Computed values

We ran DFT-PBEsol on the (11-20) surface of NbMoN2 in P-6m2 (5.9 Å film) and found that its surface energy per unit area is 2.03 J/m².

We ran DFT-PBEsol on the (11-20) face of BaHfN2 in R3m (t_film = 9.1 Å) and found that its surface energy per unit area is 0.79 J/m².

We ran DFT-r2SCAN on the (001) face of SnS2 in Fd-3m (t_film = 5.2 Å) and found that its surface energy per unit area is 0.38 J/m².

When the (010) face of TiTaCoAl3 in Amm2 (t_film = 7.5 Å) is calculated with DFT (LDA) (remark: doubtful: it includes the strain energy of another functional's geometry), the surface energy per unit area is 2.14 J/m².

We ran DFT-PBE on the (11-20) face of rhombohedral perovskite CsGeBr3 (t_film = 8.0 Å) and found that its surface energy per unit area is 0.04 J/m².

When the (010) face of Na2ZnSnO4 in C2/m (t_film = 4.7 Å) is calculated with DFT-PBEsol, the surface energy per unit area is 1.38 J/m².

We ran DFT-r2SCAN on the (100) surface of AlBP2 in C2/m (11.8 Å film) and found that its surface energy per unit area is 0.86 J/m².

When the (11-20) surface of MgCdSe2 in R3m (8.6 Å film) is calculated with PET-MAD-S 1.6 (machine-learned potential), the surface energy per unit area is 0.45 J/m².

We ran DFT-PBE on the (110) face of RuFe in Pm-3m (t_film = 8.4 Å) and found that its surface energy per unit area is 2.31 J/m².

We ran PET-OMat-S+D3(BJ) (machine-learned potential) on the (010) face of Te2As2S in C2/m (t_film = 7.7 Å) and found that its surface energy per unit area is 0.48 J/m².

When the (100) face of Cd2HgSSe2 in Imm2 (t_film = 4.3 Å) is calculated with PBE+D3(BJ) (remark: doubtful: it includes the strain energy of another functional's geometry), the surface energy per unit area is 0.37 J/m².

When the (11-20) face of h-MgO (t_film = 7.0 Å) is calculated with PET-OMAD-S (machine-learned potential), the surface energy per unit area is 1.27 J/m². As measured, MgO (Fm-3m) has a mean surface energy of 1 J/m² (298 K).